Calculated properties

Zr4N5 (space group I4/m, tetragonal), (1 0 0) facet | r2SCAN | surface formation energy 1.47 J m⁻²
Be2AlCN (space group P63cm, hexagonal), (10-10) facet | r2SCAN | surface formation energy 2.16 J m⁻²
WC-type tantalum(III) nitride, (20-21) facet | r2SCAN | surface formation energy 3.25 J m⁻²
Ho3Pt2 (space group P4/mbm), (211) surface | r2SCAN | surface formation energy 1.22 J m⁻²
Mg3HfO2(BO3)2 (space group P21/c, monoclinic), (1 0 0) facet | r2SCAN+rVV10 | surface formation energy 1.21 J m⁻²
ScNb4Ge3 (space group I4/mcm, tetragonal), (1 0 1) facet | r2SCAN | surface formation energy 1.64 J m⁻²
Sr8PtBi5 (space group I-4, tetragonal), (1 0 0) facet | r2SCAN+rVV10 (remark: perhaps lowered by a distortion) | surface formation energy 0.61 J m⁻²
Ti3Au4C2 (space group P63/mmc, hexagonal), (0001) facet | r2SCAN | surface formation energy 0.55 J m⁻²
Ti2TaO3 (space group P-62m, hexagonal), (10-11) facet | r2SCAN | surface formation energy 1.30 J m⁻²
Cs2Ba (space group P63/mmc), (0001) surface | r2SCAN+rVV10 | surface formation energy 0.12 J m⁻²
GaGe2Sb (space group I-42d, tetragonal), (1 1 1) facet | r2SCAN+rVV10 | surface formation energy 0.90 J m⁻²
BaPdSi (space group P213), (110) surface | r2SCAN | surface formation energy 0.88 J m⁻²